Calculated properties

At the PBE level, HfNb7C2N6 (space group Pmm2) (at 15 GPa) shows a volume of 10.5 Å³ per atom.
According to PBE, Cr₃FeO₆ (space group R3) (-1% biaxial strain in the (0001) plane) has a volume of 9.8 Å³ per atom.
At the PBE level, Sr3Ru2SnO9 (space group Cmmm) (-1.5% biaxial strain in the (001) plane) shows a volume of 12.7 Å³ per atom.
According to PET-OMat-S (machine-learned potential), Hf₂Ti₂VN₅ (space group I4/mmm) has a volume of 10.5 Å³ per atom.
At the LAK level, GeSb₂S₄ (space group I4̄m2) shows a volume of 24.3 Å³ per atom.
At the PET-OMat-S+D3(BJ) (machine-learned potential) level, titanium orthosilicate (space group Cmmm) shows a volume of 9.2 Å³ per atom.
At the PBE level, MnFeNi₆ (space group P4/mmm) (+2% biaxial strain in the (001) plane) shows a volume of 11.4 Å³ per atom.
At the CHGNet 0.3.0 (machine-learned potential) level, SrCoCO₂ (space group P4/mmm) shows a volume of 11.4 Å³ per atom.